DFT results

At the PET-MAD, harmonic, on a structure that the potential relaxed and DFT didn't level, monoclinic strontium lanthanum gallium sulfide (Sr₂LaGaS₅) (P2₁/c, monoclinic) shows a lowest Γ-point optical phonon frequency from a machine-learned potential (negative if imaginary) of 36 cm⁻¹, an ω_max(Γ) (MLIP, no LO-TO splitting) of 422 cm⁻¹, a lowest phonon frequency at cell-doubling wavevectors from a machine-learning potential (negative if imaginary) of 22 cm⁻¹, a wavenumber of the largest imaginary mode from a machine-learned force field (written as negative, 0 if absent) of 0 cm⁻¹, a highest phonon frequency from a machine-learned interatomic potential of 424 cm⁻¹ and a first moment of the normalised phonon DOS from a machine-learned potential of 169 cm⁻¹.